First-principles data

- AgZrNb in I4mm, tetragonal: DFT-LDA atomic volume 18.0 Å³ per atom